## monoclinic As1 Fe2 Ni1 Te2 (P2_1/m, no. 11)
r²SCAN results
shear modulus: 13 GPa
Young's modulus: 32 GPa

## Ba8MnFe3S16 (Pm)
r2SCAN+rVV10 results
shear modulus: 20 GPa
Young's modulus: 52 GPa

## cubic Al1 I32 K24 Mg3 (Fm-3m, no. 225)
r2SCAN+rVV10 results
calculated band gap: 0.9 eV

## triclinic La3 O24 Th1 W6 (P1, no. 1), nonmagnetic calculation
HSE06 results
formation energy: -2.7 eV/atom